Simulation summary

Q: What does HSE06 ΔSCF on r2SCAN+rVV10 geometries give for a Cl atom (bonded to B; accepting 2 H bonds from O) of intact adsorbed BCl3 on InGaZnO4 (amorphous, 6.9 surface OH per nm²) (0.86 nm⁻² coverage) (remark: its lab check passed, but had no case like this; one small patch, and a learned potential made the glass; the surface is metastable, as it has a lower form; a bond of the surface opens)?
A: The core-level Cl 2p3/2 binding energy (from the vacuum level of the adsorbate-free surface, calibrated to one measured line) is 204.14 eV.

Q: What does PBEsol ΔSCF on r2SCAN+rVV10 geometries give for a Cl atom (in Cl3Mo; bonded to Mo, and to 3 Mo of the surface) of the adsorbed product of the step MoCl4* → MoCl3* + Cl* (earlier: MoCl5 dissociates at its bond to Cl) on clean Mo(110) surface (0.89 nm⁻² coverage) (remark: its lab check passed, but had no case like this; the product may have lower forms)?
A: The core-level Cl 2p3/2 binding energy (from the Fermi level, calibrated to one measured line) is 199.61 eV.

Task: estimate the HSE06 ΔSCF on r2SCAN+rVV10 geometries result for a Cl atom (bonded to Hf, and to Zr of the surface; one of 2 alike) of intact adsorbed HfCl4 on clean monoclinic ZrO2(-111) slab (0.75 nm⁻² coverage) (remark: its lab check passed, but had no case like this; partly dissociated, with a bond stretched by over 18%).
Answer: core-level Cl 2p3/2 binding energy (from the vacuum level of the adsorbate-free surface, calibrated to one measured line) 203.60 eV

Q: What does r2SCAN ΔSCF on r2SCAN+rVV10 geometries give for a Cl atom (bonded to 2 Hf of the surface) of reacted Si2Cl6 (split into Cl4Si2 (on Hf and O) and 2 × Cl (on Hf)) on clean monoclinic HfO2(-111) slab (0.76 nm⁻² coverage) (remark: its lab check passed, but had no case like this; other products may be lower)?
A: The core-level Cl 2p3/2 binding energy (from the vacuum level of the adsorbate-free surface, calibrated to one measured line) is 203.47 eV.

Task: estimate the r2SCAN ΔSCF on r2SCAN+rVV10 geometries result for a Cl atom (in BClHO; bonded to B) of the adsorbed product of the step O-BCl2* + H2O → O-BCl(OH)* + HCl (earlier: BCl3 binds at O-H and loses Cl as HCl) on (101) face of alpha-cristobalite SiO2 carrying 4.9 hydroxyls per square nanometre as single silanols (0.61 nm⁻² coverage) (remark: its lab check passed, but had no case like this; the product may have lower forms).
Answer: core-level Cl 2p3/2 binding energy (from the vacuum level of the adsorbate-free surface, calibrated to one measured line) 205.78 eV

Q: What does PBEsol ΔSCF on r2SCAN+rVV10 geometries give for a Cl atom (in Cl3Hf; bonded to Hf; one of 3 alike) of reacted HfCl4 (split into Cl3FHf (with F from the slab, on F) and Cl (on Si)) on Si(111) surface with each outermost Si atom capped by one F atom (0.87 nm⁻² coverage) (remark: its lab check passed, but had no case like this; an idealized termination; other products may be lower)?
A: The core-level Cl 2p3/2 binding energy (from the vacuum level of the adsorbate-free surface, calibrated to one measured line) is 205.13 eV.

Task: estimate the r2SCAN ΔSCF on r2SCAN+rVV10 geometries result for a Cl atom (bonded to 3 Cu of the surface) of reacted ClF (split into F (on Cu) and Cl (on Cu)) on clean Cu(111) surface (1.14 nm⁻² coverage) (remark: its lab check passed, but had no case like this; other products may be lower).
Answer: core-level Cl 2p3/2 binding energy (from the Fermi level, calibrated to one measured line) 198.30 eV

Q: What does HSE06 ΔSCF on r2SCAN+rVV10 geometries give for a Cl atom (bonded to Si; Cl-Si 2.20 Å; one of 2 alike) of intact adsorbed Si2Cl6 on amorphous Si3N4 (NH2: 4.3 nm⁻², NH: 4.3 nm⁻²) (0.86 nm⁻² coverage) (remark: its lab check passed, but had no case like this; one small patch, and a learned potential made the glass; the surface is metastable, as it has a lower form)?
A: The core-level Cl 2p3/2 binding energy (from the vacuum level of the adsorbate-free surface, calibrated to one measured line) is 202.58 eV.